Computed values

Hf6SiBi2 [P31m], neutral Bi vacancy, 27-atom cell, from the pure elements / BLYP (remark: doubtful: it includes the strain energy of another functional's geometry) / defect formation enthalpy ΔHf 1.66 eV
W2Re2SSe7 [P1], neutral Se vacancy (site 6 of 7), 24-atom cell, from the pure elements / HSE (remark: doubtful: it includes the strain energy of another functional's geometry) / defect formation enthalpy ΔHf 1.97 eV
Cd3Zn3S4Se2 [#115], Va_{Zn}[0] defect (next to 4 S), 24-site supercell, all Δμ = 0 relative to the elemental phases / r²SCAN / defect formation enthalpy ΔHf 4.51 eV
YPtAu2 [#119], Pt_{i}[0] defect, 36-site supercell, all Δμ = 0 relative to the elemental phases / HSE (remark: doubtful: it includes the strain energy of another functional's geometry) / defect formation enthalpy ΔHf 2.05 eV
Y4Rh3Au [#123], Y_{Rh}[0] defect (site 2 of 2), 32-site supercell, all Δμ = 0 relative to the elemental phases / optB88-vdW (remark: doubtful: it includes the strain energy of another functional's geometry) / defect formation enthalpy ΔHf 3.37 eV
Al4HfZr2C6 [#160], Va_{C}[0] defect (site 4 of 6), 52-site supercell, all Δμ = 0 relative to the elemental phases / MACE-MPA-0 (machine-learned potential) / defect formation enthalpy ΔHf 1.22 eV
CrCo5As [#123], Cr_{As}[0] defect, 28-site supercell, all Δμ = 0 relative to the elemental phases / r²SCAN (remark: doubtful) / defect formation enthalpy ΔHf 2.55 eV
Fe6Ge2P [#189], Va_{Ge}[0] defect, 27-site supercell, all Δμ = 0 relative to the elemental phases / r²SCAN (remark: doubtful: it includes the strain energy of another functional's geometry) / defect formation enthalpy ΔHf 0.67 eV